DFT results

1. zincblende gallium(III) arsenide (F-43m), Si_{Ga}-V_{As} pair, charge 0, Cs symmetry, atom: the defect's Si, with 3 As as neighbours: DFT-r2SCAN highest single-atom vibrational wavenumber with all other atoms frozen 280 cm-1, middle principal Einstein frequency of the atom with the rest of the lattice held fixed 271 cm-1, single-atom vibrational frequency in the softest direction with all other atoms frozen 246 cm-1
2. h-boron nitride, C_{B}-V_{N} pair, at the measured lattice, charge 0, Cs symmetry, atom: the defect's C, with 2 N as neighbours: DFT-PBEsol highest single-atom vibrational wavenumber with all other atoms frozen 988 cm-1
3. 2H-aluminum nitride, B_{Al}-Be_{Al} pair, charge 0, C1 symmetry, atom: the defect's B, with 4 N as neighbours: DFT-r2SCAN highest single-atom vibrational wavenumber with all other atoms frozen 696 cm-1, middle principal Einstein frequency of the atom with the rest of the lattice held fixed 638 cm-1, single-atom vibrational frequency in the softest direction with all other atoms frozen 559 cm-1
4. cubic diamond (carbon), Al_{C}-O_{C} pair, charge 0, Cs symmetry, atom: the defect's O, with 2 C and 1 Al as neighbours: PBEsol at r2SCAN's lattice highest single-atom vibrational wavenumber with all other atoms frozen 865 cm-1
5. zinc-blende ZnSe (F-43m), vacancy of Se next to interstitial H, charge -1, C2v symmetry, atom: the defect's H, with 2 Zn as neighbours: DFT-r2SCAN (remark: the cell may be too small) highest single-atom vibrational wavenumber with all other atoms frozen 1394 cm-1, middle principal Einstein frequency of the atom with the rest of the lattice held fixed 668 cm-1, single-atom vibrational frequency in the softest direction with all other atoms frozen 578 cm-1
6. wurtzite zinc(II) oxide, Na_{Zn}-S_{O} pair, charge +3, C1 but nearly Cs symmetry, atom: the defect's S, with 2 O, 1 Zn and 1 Na as neighbours: DFT-r2SCAN (remark: further local modes may be missing) highest single-atom vibrational wavenumber with all other atoms frozen 498 cm-1, middle principal Einstein frequency of the atom with the rest of the lattice held fixed 468 cm-1, single-atom vibrational frequency in the softest direction with all other atoms frozen 308 cm-1
7. 3C-SiC (F-43m), interstitial H next to interstitial H, 3C polytype, charge 0, Cs symmetry, atom: the defect's H nearest to Si, with 1 Si as neighbours: DFT-r2SCAN highest single-atom vibrational wavenumber with all other atoms frozen 2236 cm-1, middle principal Einstein frequency of the atom with the rest of the lattice held fixed 1371 cm-1, single-atom vibrational frequency in the softest direction with all other atoms frozen 1363 cm-1
8. HfO2 (Pca21), C on O's site next to a vacancy of O, charge +3, at a 3-fold site of O and a 4-fold site of O, C1 symmetry, atom: the defect's C, with 1 O and 3 Hf as neighbours: DFT-r2SCAN highest single-atom vibrational wavenumber with all other atoms frozen 877 cm-1, middle principal Einstein frequency of the atom with the rest of the lattice held fixed 458 cm-1, single-atom vibrational frequency in the softest direction with all other atoms frozen 335 cm-1
9. corundum (aluminum oxide), C_{Al}-Ga_{Al} pair, charge +3, C1 symmetry, atom: the defect's C, with 3 O as neighbours: DFT-r2SCAN highest single-atom vibrational wavenumber with all other atoms frozen 1241 cm-1, middle principal Einstein frequency of the atom with the rest of the lattice held fixed 1213 cm-1, single-atom vibrational frequency in the softest direction with all other atoms frozen 735 cm-1
10. diamond cubic silicon, Al_{i}, charge +2, Td symmetry, atom: the defect's Al, with 10 Si as neighbours: PBEsol at r2SCAN's lattice ω_E (stiffest axis, all other atoms clamped, 64-site cell, 1 k-point) 274 cm-1
11. α-SnO (P4/nmm), F on O's site next to interstitial H, charge 0, C2 but nearly C2v symmetry, atom: the defect's H, with 2 Sn and 1 F as neighbours: DFT-r2SCAN highest single-atom vibrational wavenumber with all other atoms frozen 1418 cm-1, middle principal Einstein frequency of the atom with the rest of the lattice held fixed 786 cm-1, single-atom vibrational frequency in the softest direction with all other atoms frozen 615 cm-1
12. monoclinic ZrO2 (P21/c), Cl on O's site, charge +1, at a 3-fold site of O, C1 symmetry, atom: the defect's Cl, with 3 Zr and 9 O as neighbours: RPBE at r2SCAN's lattice highest single-atom vibrational wavenumber with all other atoms frozen 426 cm-1